Simulation summary

At the r2SCAN+SOC level, Cs2BaMgI2Br4 [I4/mmm] (remark: doubtful: it includes the strain energy of another functional's geometry) shows a formation energy of -2.06 eV/atom.
According to RPA@r2SCAN, CaLaAuGa [F-43m, cubic] has a formation energy of -0.62 eV/atom.
According to r2SCAN+SOC, BaMgAg2 [R-3m, rhombohedral] has a formation energy of -0.24 eV/atom.
At the r2SCAN level, Hg2Zn3S2Te3 [R3m, rhombohedral] shows a formation energy of -0.44 eV/atom.